{"formula": "Am1 Cl6 Cs2 Cu1", "sg": "Fm3̄m", "xc": "r2SCAN+rVV10", "interband ε2 (0.5 eV)": 6.0, "interband ε2 (0.75 eV)": 2.6, "interband ε2 (1 eV)": 0.25, "interband ε2 (1.25 eV)": 0.16, "interband ε2 (1.5 eV)": 0.11, "interband ε2 (2 eV)": 0.00}